DFT results

cubic diamond (C), Co_C, charge -1, spin 1, about C3v symmetry, nucleus: C with 4 C at 1.53 to 1.55 Å, 3.86 Å from the atom with the most spin, mean of 3 alike; DD-PBE0 on HSE06 geometries; ¹³C isotropic hyperfine parameter a_iso: 4.88 MHz; axial component b of the carbon-13 hyperfine tensor (A∥ = a + 2b): 0.66 MHz; N↑ − N↓ in the atom's Voronoi cell: 0.008 electrons
4H-SiC, P_C-F_C complex, 4H polytype, charge +1, spin 1/2, on the quasi-cubic site of C and the quasi-cubic site of C, about C1 symmetry, nucleus: F with 1 Si at 1.63 Å, part of the defect, 2.23 Å from the atom with the most spin; HSE06 (remark: in a test radical the isotropic part was over 25% off the all-electron value); ¹⁹F isotropic hfc constant: 530 MHz; axial component b of the fluorine-19 hyperfine interaction (A∥ = a_iso + 2b): 51.5 MHz
low-density amorphous InGaZnO₄ (5.24 g/cm³), O atom (bonded to 1 In and 2 Ga; 3.47 Å from the defect) at an O vacancy with one H 4.2 Å away (charge -1; as H on metal; the missing O was bonded to 2 In and 1 Zn; the metals nearest to the vacant site are In at 1.6 Å, In at 1.8 Å, Zn at 2.2 Å, Zn at 2.6 Å and In at 3.4 Å); LAK on r2SCAN geometries (remark: such values missed their lab check; a learned potential made the glass; metals trap two of the electrons, and in HSE06 such forms are almost never as stable as charge +1); ¹⁷O NMR quadrupolar coupling parameter C_Q: 4.20 MHz
(Zn, H) co-doped rutile TiO₂ (1 Ti-site Zn and 2 interstitial H in 16 f.u.), lowest-energy configuration found, zero stress, space group P1̄, axes of the ideal rutile cell with a ≤ b; LDA (remark: the same calculation in PBEsol on the r2SCAN+rVV10 structure missed its lab check; the rutile cell can't hold a distortion that may lower it); high-frequency dielectric constant along a: 6.87; high-frequency dielectric constant along b: 6.97; optical-frequency dielectric constant for E ∥ c: 8.13
O vacancy near the a-Al₂O₃/SnO(001) interface, distance to interface 2 = 6.1 Å, in a-Al₂O₃, Al coordination number 3; TASK (remark: one site in one model; one charge is only metastable; a lower structure may be missing; the same calculation in HSE06 missed its lab check); +2/+1 trap level above the SnO valence band edge: 1.07 eV
NH₂ on chlorine-treated α-Al₂O₃(0001) with 5.1/nm² terminal Cl and 5.1/nm² bridging OH, molecular adsorption, coverage 0.73 nm⁻²; r2SCAN+rVV10 (remark: not checked against measurements; at best metastable, as a reacted form is lower in r2SCAN+rVV10); energy of adsorption, negative when adsorption is favorable: -1.30 eV
reaction CoH(tmeda)Cl* → Co(tmeda)Cl* + H* on Co(0001), tmeda: tetramethylethylenediamine; r2SCAN+rVV10//rev-vdW-DF2 (remark: the same calculation in rev-vdW-DF2 missed its lab check; only an estimate, as no saddle converged); forward barrier Ea,fwd, referenced to the adsorbed reactant: 0.51 eV
monoclinic ZrO₂ [P2₁/c], Hᵢ-Cl_O complex, charge +1, spin 1/2, on the O site with 3 Zr at a mean 2.09 Å, about C1 symmetry, nucleus: O with 1 H at 0.97 Å and 3 Zr at 2.21 to 2.27 Å, 2.27 Å from the atom with the most spin; HSE06 (remark: this charge is never the stable one); ¹⁷O hyperfine coupling (Axx + Ayy + Azz)/3: 2.09 MHz; anisotropic part b of the ¹⁷O hyperfine interaction (A∥ = a_iso + 2b): -2.05 MHz; e²qQ/h for ¹⁷O: -5.61 MHz; EFG asymmetry (Vxx − Vyy)/Vzz: 0.34; N↑ − N↓ in the atom's Voronoi cell: 0.023 electrons; atomic p spin population ρp (PAW sphere): 0.002 electrons
α-quartz germanium(IV) oxide, Ce on the Ge site, using elemental reference phases for the atomic chemical potentials; rev-vdW-DF2 with HSE06 band edges (remark: not converged with the cell's size; not checked against measurements); defect formation energy E^f for a mid-gap Fermi level: -3.81 eV; defect charge state q (EF at midgap): 0.00 e
second transition state in the aqueous cleavage of the Si-Ge bond of Si(OH)-Ge at a corner of a ten-atom cage cut from silicon and capped with H, as on a (111) face, with Si elsewhere (a cluster model of SiGe) by water, 3 further explicit waters, in pure water, direct path with no adduct; at this point: H transfer; ωB97M-V/SMD//B3LYP-D4; net atomic charge of the silicon centre from intrinsic atomic orbitals: 1.08 e; IAO charge on the leaving Ge: -0.24 e
InF3(01-12), ligand transfer F* + SiCl4 → Cl* + SiFCl3, which hands Cl to a top In atom (originally bonded to 6 F; already with 2 Cl in place of as many F), 1.17 nm² cell; HSE06-D3(BJ)//r2SCAN+rVV10 (remark: r2SCAN+rVV10 missed its lab check on barriers; a higher saddle may lie on the way; other bonds change too; the saddle covers only a later part of the step; the saddle covers only part of the step); reverse barrier from the adsorbed products: 1.94 eV
amorphous SiO2 with 4.1 OH per nm², etch step (*O)SiF3 + HCl(g) + H2O(g) → *OH + H2O(g) + SiClF3(g) (HCl breaking the last Si-O back bond, with H2O as the proton's relay; once the site has reacted with 2 HF), at a site where one Si atom starts bonded to F at 1.56, F at 1.57, F at 1.57, O at 1.60 Å, 1.45 nm² cell; r2SCAN+rVV10 (remark: not checked against measurements; one patch of a glass that a learned potential made; one site of one small amorphous model; the surface is metastable, as it has a lower form); energy of the separated products relative to the separated reactants: 0.35 eV; energy of the adsorbed product state with respect to the separated reactants: -0.42 eV; ΔE_des for both gaseous products: 0.77 eV